- ordered Hf0.5Zr0.5Se2(11-20) slab in R-3m, thickness t = 5.0 Å: r²SCAN (remark: doubtful: it includes the strain energy of another functional's geometry) surface formation energy -0.16 J/m2
- Hf3W3C5 in Cm, neutral C vacancy defect (site 2 of 3), 33-site supercell: r²SCAN average DOS within approximately ±0.4 eV of the Fermi level 0.330 states/eV per atom
- layered hexagonal AlN in P63/mmc: GGA-PBE formation enthalpy -1.30 eV/atom; vs measured: AlN (P63mc): formation enthalpy -76.1 kcal/mol (298 K, dissociation pressure)
- ordered In0.75Al0.25N(11-20) slab in P3m1, thickness t = 5.1 Å: PET-MAD-S 1.6 (machine-learned potential) surface formation energy 1.54 J/m2
- ordered Mg0.2Zn0.8S(100) slab in I-4, thickness t = 12.8 Å: GGA-PBE (remark: doubtful: it includes the strain energy of another functional's geometry) surface formation energy 0.86 J/m2
- NiPdGe2(100) slab in Pmn21, thickness t = 7.0 Å: r²SCAN work function Φ 4.59 eV
- SbAs in R3m, neutral C interstitial, 32-site supercell: GGA-PBEsol average DOS within approximately ±0.4 eV of the Fermi level 0.285 states/eV per atom
- ordered Cd0.25Hg0.75I0.5Br1.5 in Pmm2: PBE+D3(BJ) crystal density 5.694 g/cm^3, average distance from each atom to its closest neighbor 2.689 Å, lattice parameter a 4.247 Å, b-axis length 8.457 Å, cell parameter along the c axis 11.75 Å, average bond length from I to its 2 closest atoms 2.794 Å